First-principles data

Formula, System, Theory, Remark, Initial-state chemical shift of the O 1s binding energy from its mean in the defect-free film [eV], Initial-state ΔBE(O 1s) vs. the same atom without the defect [eV]
"indium zinc oxide (amorphous, 1 In per 2 Zn)", "O atom (bonded to 1 In and 2 Zn; 3.49 Å from the defect) at an O vacancy (charge +2; the missing O was bonded to 2 In and 2 Zn; nearest metals Zn at 2.2 Å, Zn at 2.7 Å, In at 2.8 Å, In at 3.0 Å and Zn at 3.1 Å)", r²SCAN, "not checked against measurements; a learned potential made the glass; without the cell's charged background, about 0.2 eV higher per unit of positive charge; with the core hole its sign may differ", -0.06, -0.05
"indium gallium oxide (amorphous, 1 In per 1 Ga)", "O atom (bonded to 1 In and 2 Ga; 3.92 Å from the defect) at interstitial H (charge -1; as a hydroxyl; nearest metals Ga at 2.3 Å, Ga at 2.5 Å, In at 2.6 Å, Ga at 2.6 Å and In at 2.9 Å)", r²SCAN, "not checked against measurements; a learned potential made the glass; metals trap two of the electrons, and in HSE06 such forms are almost never as stable as charge +1; includes a lasting rearrangement of the glass; without the cell's charged background, about 0.2 eV higher per unit of positive charge; with the core hole its sign may differ", -0.20, -0.11
amorphous In-Ga-Zn oxide (In:Ga:Zn = 1:1:2), "O atom (bonded to 3 Zn; 3.23 Å from the defect) at interstitial H (charge +1; as a hydroxyl; nearest metals Zn at 2.3 Å, Zn at 2.4 Å, Ga at 2.8 Å, Zn at 3.1 Å and Ga at 3.2 Å)", r²SCAN, "not checked against measurements; a learned potential made the glass; without the cell's charged background, about 0.2 eV higher per unit of positive charge; with the core hole its sign may differ", -0.57, 0.16
"indium zinc oxide (amorphous, 1 In per 5 Zn)", "O atom (bonded to 4 Zn; 2.91 Å from the defect) at an O vacancy holding one H (charge +1; as H on metal; the missing O was bonded to 2 In and 2 Zn; nearest metals Zn at 2.0 Å, In at 2.2 Å, Zn at 2.3 Å, In at 2.4 Å and In at 2.8 Å)", r²SCAN, "not checked against measurements; a learned potential made the glass; without the cell's charged background, about 0.2 eV higher per unit of positive charge; with the core hole its sign may differ", -0.31, 0.06
"gallium zinc oxide (amorphous, 1 Ga per 2 Zn)", "O atom (bonded to 4 Zn; 3.79 Å from the defect) at an O vacancy (charge 0; the missing O was bonded to 1 Ga and 3 Zn; nearest metals Zn at 1.7 Å, Zn at 1.8 Å, Zn at 1.9 Å, Ga at 3.0 Å and Zn at 3.2 Å)", r²SCAN, not checked against measurements; a learned potential made the glass; includes a lasting rearrangement of the glass; with the core hole its sign may differ, -0.35, -0.22
amorphous phase of In-Ga-Zn-O with 1:3:6 cation stoichiometry, "O atom (bonded to 1 Ga and 3 Zn; 3.38 Å from the defect) at an O vacancy (charge 0; the missing O was bonded to 1 Ga and 3 Zn; nearest metals Ga at 1.6 Å, Zn at 1.7 Å, Zn at 1.8 Å, Zn at 2.7 Å and Zn at 3.0 Å)", r²SCAN, not checked against measurements; a learned potential made the glass; with the core hole its sign may differ, 0.72, 0.12
amorphous Ga-Zn oxide (Ga:Zn = 1:5), "O atom (bonded to 2 Ga and 2 Zn; to 2 Ga and 1 Zn without the defect; 2.25 Å from the defect) at an O vacancy holding two H (charge 0; as two H on metals; the missing O was bonded to 1 Ga and 3 Zn; nearest metals Zn at 1.6 Å, Ga at 2.0 Å, Zn at 2.2 Å, Zn at 2.3 Å and Ga at 3.3 Å)", r²SCAN, not checked against measurements; a learned potential made the glass; with the core hole its sign may differ, 0.21, 0.30
"gallium zinc oxide (amorphous, 5 Ga per 1 Zn)", "O atom (bonded to 2 Ga and 1 Zn; 3.21 Å from the defect) (the higher in shift of 2 such) at an O vacancy holding one H (charge -1; as H on metal; the missing O was bonded to 3 Ga; nearest metals Ga at 1.6 Å, Ga at 1.7 Å, Ga at 2.1 Å, Ga at 3.2 Å and Ga at 3.6 Å)", r²SCAN, "not checked against measurements; a learned potential made the glass; metals trap two of the electrons; without the cell's charged background, about 0.2 eV higher per unit of positive charge; with the core hole its sign may differ", 0.17, -0.08
amorphous In-Ga-Zn oxide (In:Ga:Zn = 2:1:1), "O atom (bonded to 1 In, 1 Ga and 2 Zn; 2.83 Å from the defect) at an O vacancy holding one H (charge +1; as H on metal; the missing O was bonded to 3 In and 1 Zn; nearest metals In at 2.0 Å, Zn at 2.0 Å, In at 2.3 Å, In at 2.4 Å and Ga at 3.2 Å)", r²SCAN, "not checked against measurements; a learned potential made the glass; without the cell's charged background, about 0.2 eV higher per unit of positive charge; with the core hole its sign may differ", 0.34, 0.18
amorphous Ga-Zn oxide (Ga:Zn = 2:1), "O atom (bonded to 1 Ga and 2 Zn; 3.81 Å from the defect) at interstitial H (charge -1; as a hydroxyl; nearest metals Ga at 2.4 Å, Zn at 2.5 Å, Zn at 2.6 Å, Zn at 2.6 Å and Ga at 2.7 Å)", r²SCAN, "not checked against measurements; a learned potential made the glass; metals trap two of the electrons; includes a lasting rearrangement of the glass; without the cell's charged background, about 0.2 eV higher per unit of positive charge; with the core hole its sign may differ", -0.09, 0.30
amorphous phase of In-Ga-Zn-O with 4:2:3 cation stoichiometry, "O atom (bonded to 1 Ga and 2 Zn; 2.89 Å from the defect) at an O vacancy (charge 0; the missing O was bonded to 2 In and 1 Zn; nearest metals In at 1.8 Å, Zn at 2.0 Å, In at 2.1 Å, In at 3.5 Å and Ga at 3.5 Å)", r²SCAN, not checked against measurements; a learned potential made the glass; with the core hole its sign may differ, -0.36, 0.15
InGaZnO4 quenched into the amorphous state at 270 K ps⁻¹, "O atom (bonded to 1 In and 2 Ga; 3.25 Å from the defect) at an O vacancy with one H 2.3 Å away (charge -1; as H on metal; the missing O was bonded to 2 In and 2 Zn; the metals nearest to the vacant site are Zn at 1.6 Å, In at 1.8 Å, Zn at 1.9 Å, In at 2.3 Å and Ga at 3.4 Å)", r²SCAN, "not checked against measurements; a learned potential made the glass; it may ionize in a larger cell; metals trap two of the electrons, and in HSE06 such forms are almost never as stable as charge +1; without the cell's charged background, about 0.2 eV higher per unit of positive charge; with the core hole its sign may differ", -0.37, -0.13